Computed values

BaSrAuSb in F-43m was studied in PET-MAD-S 1.6 (machine-learned potential), where its bulk modulus equals 36 GPa.

SrPdGa in P-6m2 was studied in SevenNet-l3i5 (machine-learned potential), where its bulk modulus equals 54 GPa.

MgSc2HfO6 in R3 was studied in DFT-PBEsol, where its bulk modulus equals 171 GPa.

monoclinic KSnClI2 in P21/m, no. 11 was studied in r²SCAN+rVV10, where its bulk modulus equals 17 GPa.